Computed values

| compound | system | functional | remark | common logarithm of the high-pressure limiting rate coefficient in cm³ molecule⁻¹ s⁻¹ at 100 °C | common logarithm of the high-pressure limiting rate coefficient in cm³ molecule⁻¹ s⁻¹ at 200 °C | common logarithm of the high-pressure limiting rate coefficient in cm³ molecule⁻¹ s⁻¹ at 300 °C | common logarithm of the high-pressure limiting rate coefficient in cm³ molecule⁻¹ s⁻¹ at 400 °C |
|---|---|---|---|---|---|---|---|
| gas-phase silylation TiCpCl3 + SiH4 → Ti(SiH3)CpCl2 + HCl | - | transition-state theory with Eckart tunneling on ωB97M-V//ωB97X-D3(BJ) | not checked against measurements | -40.6 | -34.9 | -31.2 | -28.5 |
| gas-phase ligand exchange Cu(iPr-amd) + SiH3N(CH3)2 → Cu(N(CH3)2) + SiH3N(C(CH3)(NCH(CH3)2))(CH(CH3)2) | iPr-amd: N,N'-diisopropylacetamidinate | transition-state theory with Eckart tunneling on r2SCAN-D4//ωB97X-D3(BJ) | not checked against measurements; in ωB97M-V at 300 °C it's limited by the products' separation, so only an upper bound; overstated, as the saddle lies below the reactants | -20.4 | -18.1 | -16.6 | -15.6 |
| the gas-phase reaction HF + Si(OCH3)(OSiH3)3 → Si(OH)(OSiH3)3 + CH3F | second reactant: a molecular model of a methoxy group; surface modeled: silica | transition-state theory with Eckart tunneling on PW6B95-D3(BJ)//ωB97X-D3(BJ) | not checked against measurements | -49.3 | -41.8 | -36.8 | -33.3 |
| SiHCl$_{3}$ + Zn(C$_{2}$H$_{5}$)$_{2}$ → SiHCl$_{2}$CH$_{2}$CH$_{3}$ + Zn(C$_{2}$H$_{5}$)Cl (gas-phase ligand exchange) | - | transition-state theory with Eckart tunneling on r2SCAN-D4//ωB97X-D3(BJ) | not checked against measurements | -24.8 | -22.8 | -21.5 | -20.6 |
| SnCl$_{2}$ + Si$_{2}$H$_{6}$ → SnHCl + SiH$_{3}$SiH$_{2}$Cl (gas-phase ligand exchange) | - | transition-state theory with Eckart tunneling on PW6B95-D3(BJ)//ωB97X-D3(BJ) | not checked against measurements | -24.1 | -22.1 | -20.7 | -19.7 |
| gas-phase oxidative addition of HCl to IrCl(CO)3 to form IrHCl2(CO)3 | - | transition-state theory with Eckart tunneling on CCSD(T)//ωB97X-D3(BJ) | the same calculation in ωB97M-V missed its lab check on rates; may be far slower at low pressure; its basis overbinds saddles with such heavy atoms, so the barrier is probably too low | -25.7 | -23.1 | -21.4 | -20.1 |
| homogeneous gas-phase silylation step SiH$_{3}$N(CH$_{3}$)$_{2}$ + SiH$_{4}$ → Si$_{2}$H$_{6}$ + HN(CH$_{3}$)$_{2}$ | - | transition-state theory with Eckart tunneling on PW6B95-D3(BJ)//ωB97X-D3(BJ) | not checked against measurements | -37.1 | -31.9 | -28.5 | -26.1 |
| the gas-phase abstraction SiH2Cl2 + CH3 → SiHCl2 + CH4 | - | transition-state theory with Eckart tunneling on ωB97M-V//ωB97X-D3(BJ) | - | -16.0 | -15.3 | -14.7 | -14.3 |
| gas-phase abstraction Ru(EtCp)(dmpd) + OH → Ru(CH3C(CH2)CHC(CH2)CH2)(EtCp) + H2O | dmpd: 2,4-dimethylpentadienyl | transition-state theory with Eckart tunneling on PBE0-D3(BJ)//ωB97X-D3(BJ) | not checked against measurements; part of the path wasn't followed, so the barrier may be higher; overstated, as the saddle lies below the reactants | -11.4 | -11.8 | -12.1 | -12.2 |
| gas-phase reaction Si(CH3)3(NHSi(CH3)3) + SiF(OSiH3)3 → SiF(CH3)3 + Si(CH3)3(NHSi(OSiH3)3) | second reactant: a molecular model of a fluoride; surface modeled: silica | transition-state theory with Eckart tunneling on r2SCAN-D4//ωB97X-D3(BJ) | not checked against measurements; part of the path wasn't followed, so the barrier may be higher | -32.7 | -29.7 | -27.7 | -26.3 |
| gas-phase reaction HfCl4 + Si(OH)(NH2)3 → Hf(OSi(NH2)3)Cl3 + HCl | second reactant: a molecular model of a silanol on nitride; surface modeled: silicon nitride | transition-state theory with Eckart tunneling on ωB97M-V//ωB97X-D3(BJ) | not checked against measurements; another of the model's groups binds in the highest saddle, which may lie too low; overstated, as the saddle lies below the reactants | -9.6 | -10.3 | -11.2 | -11.9 |
| homogeneous gas reaction TiF$_{4}$ + SiH$_{3}$ → TiF$_{3}$ + SiH$_{3}$F (abstraction route) | - | transition-state theory with Eckart tunneling on CCSD(T)//ωB97X-D3(BJ) | not checked against measurements; its basis overbinds saddles with such heavy atoms, so the barrier is probably too low | -17.6 | -16.5 | -15.7 | -15.1 |
| the gas-phase silylation AlH(CH3)2 + SiH4 → Al(SiH3)(CH3)2 + H2 | - | transition-state theory with Eckart tunneling on ωB97M-V//ωB97X-D3(BJ) | not checked against measurements | -28.4 | -25.2 | -23.0 | -21.5 |
| gas-phase silylation Pt(CH3)2(cod) + SiH4 → Pt(SiH3)(CH3)(cod) + CH4 | cod: 1,5-cyclooctadiene | transition-state theory with Eckart tunneling on PW6B95-D3(BJ)//ωB97X-D3(BJ) | not checked against measurements | -25.2 | -22.8 | -21.2 | -20.1 |
| homogeneous gas-phase silylation step SiH$_{3}$N(CH$_{3}$)$_{2}$ + Si$_{2}$H$_{6}$ → CH$_{3}$N(CH$_{3}$)SiH$_{2}$SiH$_{3}$ + SiH$_{4}$ | - | transition-state theory with Eckart tunneling on CCSD(T)//ωB97X-D3(BJ) | not checked against measurements | -48.4 | -41.4 | -36.8 | -33.6 |
| the gas-phase ligand exchange Zn(C2H5)2 + Si2H6 → ZnH(C2H5) + CH3CH2SiH2SiH3 | - | transition-state theory with Eckart tunneling on PW6B95-D3(BJ)//ωB97X-D3(BJ) | not checked against measurements | -31.4 | -28.0 | -25.7 | -24.1 |
| the gas-phase reaction Hf(CH3)2Cp2 + cyclo[CH2SiH2CH2SiH2] → Hf(CH2SiH2CH2SiH2(cyclo[CHCHCHCHCH]))(CH3)2Cp | second reactant: a molecular model of a carbosilane ring of two Si; surface modeled: a low-k organosilicate | transition-state theory with Eckart tunneling on PW6B95-D3(BJ)//ωB97X-D3(BJ) | not checked against measurements; another of the model's groups binds in the highest saddle, which may lie too low; part of the path wasn't followed, so the barrier may be higher | -43.4 | -37.7 | -33.9 | -31.2 |
| the gas-phase abstraction SiHCl3 + H → SiHCl2 + HCl | - | transition-state theory with Eckart tunneling on r2SCAN-D4//ωB97X-D3(BJ) | - | -17.8 | -16.3 | -15.2 | -14.5 |
| gas-phase reaction Al(CH3)3 + Si(NH2)4 → Al(CH3)2(NH2) + Si(CH3)(NH2)3 | second reactant: a molecular model of an amino group; surface modeled: silicon nitride | transition-state theory with Eckart tunneling on r2SCAN-D4//ωB97X-D3(BJ) | not checked against measurements | -19.6 | -18.7 | -18.2 | -17.7 |
| the gas-phase abstraction GaF3 + H → GaF2 + HF | - | transition-state theory with Eckart tunneling on PBE0-D3(BJ)//ωB97X-D3(BJ) | - | -12.7 | -12.2 | -11.8 | -11.6 |
| the gas-phase silylation TaI5 + SiH2Cl2 → Ta(SiHCl2)I4 + HI | - | transition-state theory with Eckart tunneling on ωB97M-V//ωB97X-D3(BJ) | not checked against measurements | -30.9 | -27.6 | -25.5 | -24.0 |
| the gas-phase oxidative addition Pt(CH3)2(cod) + SiH4 → PtH(SiH3)(CH3)2(cod) | cod: 1,5-cyclooctadiene | transition-state theory with Eckart tunneling on PBE0-D3(BJ)//ωB97X-D3(BJ) | the same calculation in ωB97M-V missed its lab check on rates; may be far slower at low pressure | -22.0 | -20.3 | -19.1 | -18.3 |
| homogeneous gas-phase protolytic reaction between HfCl$_{4}$ and N$_{2}$H$_{4}$ producing Hf(NH$_{2}$NH)Cl$_{3}$ and HCl | - | transition-state theory with Eckart tunneling on PW6B95-D3(BJ)//ωB97X-D3(BJ) | the same calculation in ωB97M-V missed its lab check on rates | -16.4 | -15.8 | -15.4 | -15.1 |
| gas-phase reaction Hf(CH3O)(MeCp)2(CH3) + SiH3NHSiH3 → Hf(N(SiH3)2)(CH3O)(MeCp)2 + CH4 | second reactant: a molecular model of an imide bridge; surface modeled: silicon nitride | transition-state theory with Eckart tunneling on ωB97M-V//ωB97X-D3(BJ) | not checked against measurements | -30.1 | -27.6 | -25.9 | -24.6 |